{"formula": "Ag2HgGeSe2S2", "sg": "C2", "case": "gap: HSE06, wavelength: 589, thickness: 500", "xc": "r²SCAN with spin-orbit coupling, by independent particles and with the shift to HSE06's gap, at long wavelengths", "static refractive index (independent-particle approximation with spin-orbit coupling)": 2.84, "Δn(ω→0) (IPA+SOC)": 0.050}
{"formula": "BiSb3S6", "sg": "P2_1/m", "case": "gap: HSE06, wavelength: 589, thickness: 500", "xc": "r²SCAN with spin-orbit coupling, by independent particles and with the shift to HSE06's gap, at long wavelengths", "static refractive index (independent-particle approximation with spin-orbit coupling)": 3.48, "Δn(ω→0) (IPA+SOC)": 0.471}
{"formula": "BaGeTeO6", "sg": "P-6c2", "case": "gap: HSE06, wavelength: 589, thickness: 500", "xc": "r²SCAN with spin-orbit coupling, by independent particles and with the shift to HSE06's gap, at long wavelengths", "static refractive index (independent-particle approximation with spin-orbit coupling)": 1.79, "Δn(ω→0) (IPA+SOC)": 0.022}